Compound	Space group	System	Functional	Ionization potential [eV]
wolframite-type InVO₄	P2/c	(001) face, d_slab = 9.8 Å	PBEsol	6.78